At the r2SCAN meta-GGA level, a Ga atom (bonded to 4 O; 3.14 Å from the defect) at interstitial H (charge +1; as a hydroxyl; nearest metals Zn at 2.6 Å, Zn at 2.6 Å, Zn at 2.7 Å, In at 2.9 Å and Ga at 3.1 Å) in amorphous InGaZnO4 quenched at 270 K/ps (remark: such values missed their lab check; a learned potential made the glass) shows a NQCC C_Q for Ga-71 of -23.8 MHz and an EFG tensor asymmetry of 0.25.